Calculated properties

Task: estimate the r²SCAN result for CsLuMo2O8 (space group P-3m1).
Answer: Cs-site V_zz -4.58 ×10²¹ V/m², EFG asymmetry (Cs) 0.00, modulus of the cesium nuclear quadrupole coupling e²Qq/h 0.380 MHz, highest pure quadrupole resonance frequency of cesium 0.081 MHz, Lu-site V_zz -5.59 ×10²¹ V/m² and EFG asymmetry (Lu) 0.00

Q: What does r²SCAN give for Sc2MnRh5B2 (space group P4/mbm)?
A: The Sc-site V_zz is 1.91 ×10²¹ V/m², the EFG asymmetry (Sc) is 0.78, the modulus of the scandium nuclear quadrupole coupling e²Qq/h is 10.2 MHz, the highest pure quadrupole resonance frequency of scandium is 2.04 MHz, the Mn-site V_zz is -0.20 ×10²¹ V/m² and the EFG asymmetry (Mn) is 0.00.